Calculations on Ti$_3$W (P2$_1$/m, no. 11) with r2SCAN meta-GGA yield a reflectance (450 nm) of 50 %, a reflectance (550 nm) of 52 %, a reflectance (633 nm) of 54 % and a reflectance (650 nm) of 54 %.